Computed values

bulk 2H-molybdenum disulphide [P6_3/mmc, No. 194], B hopping between interstitial positions, 1- charge state; r2SCAN meta-GGA; migration barrier (within the (0 0 1) plane): 1.04 eV; upper bound on the migration barrier (in all three dimensions): 1.40 eV
monoclinic Zn3SeS2 [Cc, No. 9], interstitial Se; HSE06 hybrid DFT; transition level above valence band (+2/+1): 0.37 eV; transition level below conduction band (+2/+1): 2.62 eV; transition level above valence band (+1/0): 0.61 eV; transition level below conduction band (+1/0): 2.37 eV